DFT results

1. Ba3TiAs4 in Pnma: r²SCAN + spin-orbit coupling spin splitting ΔEVB 0.00 meV, α (VB spin splitting) 0.00 eV Å, conduction band spin-splitting energy 0.00 meV, conduction-band spin-splitting coefficient α 0.00 eV Å
2. RbPbLaCl6 in P-31c: r²SCAN + spin-orbit coupling spin splitting ΔEVB 0.00 meV, α (VB spin splitting) 0.00 eV Å, conduction band spin-splitting energy 0.00 meV, conduction-band spin-splitting coefficient α 0.00 eV Å
3. Rb3PaGe2O8 in P-3m1: r²SCAN + spin-orbit coupling spin splitting ΔEVB 0.00 meV, α (VB spin splitting) 0.00 eV Å, conduction band spin-splitting energy 0.00 meV, conduction-band spin-splitting coefficient α 0.00 eV Å
4. AgSbH2Cl8 in C2/m: r²SCAN + spin-orbit coupling spin splitting ΔEVB 0.00 meV, α (VB spin splitting) 0.00 eV Å, conduction band spin-splitting energy 0.00 meV, conduction-band spin-splitting coefficient α 0.00 eV Å
5. SrCaZnF6 in P-31c: r²SCAN + spin-orbit coupling spin splitting ΔEVB 0.00 meV, α (VB spin splitting) 0.00 eV Å, conduction band spin-splitting energy 0.00 meV, conduction-band spin-splitting coefficient α 0.00 eV Å
6. Mg2ZnSnF8 in Cmmm: r²SCAN + spin-orbit coupling spin splitting ΔEVB 0.00 meV, α (VB spin splitting) 0.00 eV Å, conduction band spin-splitting energy 0.00 meV, conduction-band spin-splitting coefficient α 0.00 eV Å
7. LiPbYCl6 in P-31c: r²SCAN + spin-orbit coupling spin splitting ΔEVB 0.00 meV, α (VB spin splitting) 0.00 eV Å, conduction band spin-splitting energy 0.00 meV, conduction-band spin-splitting coefficient α 0.00 eV Å
8. InPO4·H2O in P-1: r²SCAN + spin-orbit coupling spin splitting ΔEVB 0.00 meV, α (VB spin splitting) 0.00 eV Å, conduction band spin-splitting energy 0.00 meV, conduction-band spin-splitting coefficient α 0.00 eV Å
9. C5H2S4 in P212121: r²SCAN + spin-orbit coupling spin splitting ΔEVB 1 meV, conduction band spin-splitting energy 1 meV
10. RbTlGeOSeS in C2/m: r²SCAN + spin-orbit coupling spin splitting ΔEVB 0.00 meV, α (VB spin splitting) 0.00 eV Å, conduction band spin-splitting energy 0.00 meV, conduction-band spin-splitting coefficient α 0.00 eV Å
11. MgSiF6 in P-31c: r²SCAN + spin-orbit coupling spin splitting ΔEVB 0.00 meV, α (VB spin splitting) 0.00 eV Å, conduction band spin-splitting energy 0.00 meV, conduction-band spin-splitting coefficient α 0.00 eV Å
12. ThZrGe2O8 in I-4m2: r²SCAN + spin-orbit coupling spin splitting ΔEVB 0.00 meV, conduction band spin-splitting energy 0.00 meV